DFT results

r2SCAN meta-GGA gives La2Hf2Ta2N5 (R-3m) a theoretical density of 11.34 g cm⁻³, an energy relative to the most stable decomposition products of 248 meV atom⁻¹, an energy of cohesion of 6.82 eV/atom and a density of states at the Fermi level of 0.53 per eV per atom.